We ran r2SCAN on Ra2AcAgCu2O7 (Pmmm, No. 47) and found that its largest atomic magnetic moment is 0.46 μB, its net magnetization is 0.00 T, its magnitude of the spin polarisation of the Fermi-level density of states is 0.0 % and its lowest energy among non-FM spin configurations, referenced to FM is -33 meV per magnetic atom.
We ran r2SCAN on GdCrB4 (Cmmm) and found that its largest atomic magnetic moment is 6.95 μB, its net magnetization is 0.00 T, its magnitude of the spin polarisation of the Fermi-level density of states is 0.0 % and its lowest energy among non-FM spin configurations, referenced to FM is -130 meV per magnetic atom.
When CsGdZnTe3 (Cmcm, No. 63) is calculated with r2SCAN, the largest atomic magnetic moment is 7.02 μB, the net magnetization is 0.00 T and the lowest energy among non-FM spin configurations, referenced to FM is -2 meV per magnetic atom.
We ran r2SCAN on Mn2Co4BeZn (P4/mmm) and found that its largest atomic magnetic moment is 3.16 μB, its net magnetization is 1.38 T, its magnitude of the spin polarisation of the Fermi-level density of states is 61 % and its lowest energy among non-FM spin configurations, referenced to FM is 24 meV per magnetic atom.
We ran r2SCAN on YRu3Ga2 (P6/mmm, No. 191) and found that its largest atomic magnetic moment is 0.89 μB, its net magnetization is 0.28 T, its magnitude of the spin polarisation of the Fermi-level density of states is 11 % and its lowest energy among non-FM spin configurations, referenced to FM is 14 meV per magnetic atom.
When Ti2Mn2AuAl (C2/m, No. 12) is calculated with r2SCAN, the largest atomic magnetic moment is 3.41 μB, the net magnetization is 0.46 T and the magnitude of the spin polarisation of the Fermi-level density of states is 0.0 %.
We ran r²SCAN+rVV10 on (NO2)IrF6 (P2/m) and found that its largest atomic magnetic moment is 0.88 μB, its net magnetization is 0.00 T and its lowest energy among non-FM spin configurations, referenced to FM is -2 meV per magnetic atom.
When Mn4Sb3Te (P-6m2) is calculated with r2SCAN (remark: the magnetic order is undecided), the largest atomic magnetic moment is 4.22 μB, the net magnetization is 0.00 T, the magnitude of the spin polarisation of the Fermi-level density of states is 0.0 % and the lowest energy among non-FM spin configurations, referenced to FM is -1 meV per magnetic atom.
When bismuth manganese trioxide (C2/c, No. 15) is calculated with r²SCAN+U, the largest atomic magnetic moment is 3.42 μB, the net magnetization is 0.75 T and the lowest energy among non-FM spin configurations, referenced to FM is 29 meV per magnetic atom. When BiMnO3 (C2/c) is measured, the saturation moment per atom is 0.72 μB (monoclinic perovskite). When BiMnO3 (monoclinic perovskite, C2) is measured, the ordered moment is 3.2 μB (for Mn, 20 K, neutron powder diffraction).
We ran r2SCAN on lithium hexafluoromanganate(IV) (P-3m1, No. 164) (remark: the magnetic order is undecided) and found that its largest atomic magnetic moment is 2.45 μB and its net magnetization is 0.39 T.
We ran r²SCAN+U on Na4FeOF4 (P2_1/m, No. 11) and found that its largest atomic magnetic moment is 3.32 μB, its net magnetization is 0.00 T and its lowest energy among non-FM spin configurations, referenced to FM is -32 meV per magnetic atom.
We ran PBE on KCr2O4 (P2_1/m, No. 11) and found that its largest atomic magnetic moment is 2.07 μB, its net magnetization is 0.61 T, its magnitude of the spin polarisation of the Fermi-level density of states is 100 % and its lowest energy among non-FM spin configurations, referenced to FM is 0.0 meV per magnetic atom.
We ran r²SCAN+U on RuVO5 (Cmc2_1, No. 36) and found that its largest atomic magnetic moment is 1.04 μB, its net magnetization is 0.00 T and its lowest energy among non-FM spin configurations, referenced to FM is -165.9 meV per magnetic atom.
When Ba2Mn2GeAs3 (Pm, No. 6) is calculated with r2SCAN, the largest atomic magnetic moment is 3.92 μB, the net magnetization is 0.00 T, the magnitude of the spin polarisation of the Fermi-level density of states is 0.0 % and the lowest energy among non-FM spin configurations, referenced to FM is -419 meV per magnetic atom.
We ran r²SCAN+rVV10 on RbMoI4 (P2_1/m, No. 11) and found that its largest atomic magnetic moment is 2.14 μB, its net magnetization is 0.00 T and its lowest energy among non-FM spin configurations, referenced to FM is -197 meV per magnetic atom.
We ran r²SCAN+U on layered LiVO2 (R-3m) and found that its largest atomic magnetic moment is 1.48 μB and its net magnetization is 0.00 T.